Task: estimate the v2-sregTM result for a neutral Mg-on-Y antisite in SrMg9Y2 (R-3m) (48-atom cell).
Answer: density of states within about 0.4 eV of the Fermi energy 0.761 states/eV per atom

Q: What does v2-sregTM give for $\mathrm{Nb_{Hf}}$ in CuHf$_{4}$Si (P4/mcc, #124) (1 in 16)?
A: The density of states within about 0.4 eV of the Fermi energy is 0.912 states/eV per atom.

Task: estimate the mBEEF result for Au substituting for Pt in PuPt2 (Fd-3m) (1 in 16).
Answer: density of states within about 0.4 eV of the Fermi energy 2.167 states/eV per atom, spin polarization P close to the Fermi level 79.84 %, net spin magnetic moment per cell 42.92 μB and largest single-site spin moment (m$_{max}$) 5.423 μB

Q: What does DFT (r2SCAN) give for $\mathrm{Va_{Ga}}^{0}$ in GaPtV$_{6}$ (Pm-3, #200) (32-atom cell)?
A: The density of states within about 0.4 eV of the Fermi energy is 1.151 states/eV per atom.

Task: estimate the r2SCAN+D3(BJ) result for $\mathrm{As_{Se}}$ (site 1 of 3) in W$_{3}$TaS$_{2}$Se$_{6}$ (P-6m2, #187) (1 in 18).
Answer: density of states within about 0.4 eV of the Fermi energy 0.183 states/eV per atom

Task: estimate the DFT (r2SCAN) result for a neutral Co vacancy in YCo2P2 (P-3m1) (30-atom cell).
Answer: density of states within about 0.4 eV of the Fermi energy 0.643 states/eV per atom

Q: What does MVS give for $\mathrm{Mn_{Nb}}$ (6-fold site) in Nb$_{3}$Si$_{2}$ (P4/mbm, #127) (1 in 18)?
A: The density of states within about 0.4 eV of the Fermi energy is 0.487 states/eV per atom, the spin polarization P close to the Fermi level is 0.07 %, the net spin magnetic moment per cell is 4.428 μB and the largest single-site spin moment (m$_{max}$) is 3.591 μB.

Q: What does hybrid DFT (HSE06) give for $\mathrm{Sb_{Si}}$ in Cr$_{2}$Y$_{2}$CSi$_{2}$ (C2/m, #12) (1 in 8)?
A: The density of states within about 0.4 eV of the Fermi energy is 0.338 states/eV per atom.